We ran TM on a (1 1 0)-oriented surface of tetragonal TiPt2Cu (P4/mmm, No. 123) (9.1 Å thick layer) (remark: doubtful: it includes the strain energy of another functional's geometry) and found that its γ_surf is 1.8 J/m².

We ran r2SCAN+D4+SOC on a (1 1 0)-oriented surface of tetragonal La3Cu2Zn (P4/mmm, No. 123) (5.1 Å thick layer) (remark: doubtful: it includes the strain energy of another functional's geometry) and found that its γ_surf is 0.9 J/m².

When the (110) surface of LaZnSi (I41md) (7.5 Å film) is calculated with AM05 (remark: doubtful: it includes the strain energy of another functional's geometry), the γ_surf is 1.3 J/m².

We ran PBEsol on a (1 1 0)-oriented surface of cubic CaYAuSn (F-43m, No. 216) (12.9 Å thick layer) and found that its γ_surf is 0.8 J/m².

We ran BEEF-vdW on a (0 1 0)-oriented surface of orthorhombic Ta2Nb3Ru (Cmmm, No. 65) (13.6 Å thick layer) (remark: doubtful: it includes the strain energy of another functional's geometry) and found that its γ_surf is 2.4 J/m².

When a (10-10)-oriented surface of hexagonal Hf3PtCu2Zn3 (P-62m, No. 189) (11.8 Å thick layer) is calculated with r2SCAN, the γ_surf is 2.2 J/m².

We ran HSE06 on a (11-20)-oriented surface of rhombohedral In3Al2P4Sb (R3m, No. 160) (8.3 Å thick layer) and found that its γ_surf is 0.6 J/m².

When a (0 1 0)-oriented surface of monoclinic GaAlNSb (Cc, No. 9) (7.5 Å thick layer) is calculated with HSE06, the γ_surf is 0.6 J/m².

When a (0 1 0)-oriented surface of orthorhombic SrRh2B2 (Fddd, No. 70) (4.7 Å thick layer) is calculated with PBEsol, the γ_surf is 1.6 J/m².

When a (1 0 0)-oriented surface of tetragonal Mg8Bi (I4/mmm, No. 139) (19.4 Å thick layer) is calculated with SevenNet-0 (machine-learned potential), the γ_surf is 0.5 J/m².

When a (0 1 0)-oriented surface of orthorhombic SiC (Amm2, No. 38) (6.3 Å thick layer) is calculated with vdW-DF3-opt2 (remark: doubtful: it includes the strain energy of another functional's geometry), the γ_surf is 2.7 J/m². In the lab, SiC (hexagonal, P63mc) shows a mean surface energy of 3 J/m².

We ran vdW-DF3-opt1 on a (11-20)-oriented surface of hexagonal Ti4SiC2As (P-6m2, No. 187) (6.2 Å thick layer) (remark: doubtful: it includes the strain energy of another functional's geometry) and found that its γ_surf is 2.5 J/m².